Within r²SCAN+rVV10, Cs3RbBr4 (Cmmm) is found to have a cell volume per atom of 45 Å^3/atom.
Within HSE, Sr(SeH)I (P63mc) is found to have a calculated energy band gap of 4.4 eV.
V₂CS₂ (R-3m) was studied in r²SCAN+rVV10, where its V-3d N(EF) per eV per V atom equals 0.58, its C-2p N(EF) per eV per C atom equals 0.074 and its S-3p N(EF) per eV per S atom equals 0.16.
Within HSE, Sr₂CeTcO₆ (P2₁/c) is found to have a calculated minimum direct band gap of 2.63 eV.
Within r²SCAN, SrYNi₂Si₄ (Amm2) is found to have a closest Ni–Si contact distance of 2.24 Å, a nearest-neighbour Si–Si distance of 2.41 Å, a closest Y–Si contact distance of 3.04 Å and a closest Sr–Si contact distance of 3.09 Å.
Within r²SCAN, La₅PdZn₄ (P4/mmm) is found to have a La-5d N(EF) per eV per La atom of 1.24, a La-4f N(EF) per eV per La atom of 0.13, a Pd-4d N(EF) per eV per Pd atom of 0.15 and a Zn-3d N(EF) per eV per Zn atom of 0.019.
RbMgIn₂Cl₅ (Immm) was studied in r²SCAN, where its r2SCAN band gap without spin-orbit coupling equals 3.42 eV.
Within r²SCAN+SOC, RbClF4 (I4/mcm) is found to have a spin-orbit-induced spin splitting in the valence band of 0.00 meV, a linear spin-splitting coefficient for holes of 0.00 eV Å, a conduction-band spin splitting of 0.00 meV and a conduction-band spin-splitting coefficient α of 0.00 eV Å.
Within r²SCAN, Mg (R-3m) is found to have a nearest-neighbour Mg–Mg distance of 3.16 Å.
Within r²SCAN shifted to the HSE06 gap, α-gadolinium pyrosilicate is found to have a direct-transition absorption onset at α = 1 × 10⁴ cm⁻¹ of 6.80 eV, a calculated absorption onset relative to the band gap of 0.39 eV, a direct-transition absorption onset at α = 10 × 10⁴ cm⁻¹ of 7.39 eV, an α_dir(589 nm) of 0.00 per μm and an ideal solar conversion efficiency of a 0.5 micron thick PV cell without phonon-assisted absorption of 0.0 %.
ScMn₆Ga₂Ge₄ (P-6m2) was studied in r²SCAN, where its formation energy from the elements equals -0.3 eV/atom.
LaYH2Cl4 (P-6m2) was studied in HSE, where its calculated energy band gap equals 5.2 eV.